DFT results

formula	space group	theory	distance to the next valence band [eV]
PrZnSbO	P4/nmm, tetragonal	r2SCAN meta-GGA	0.00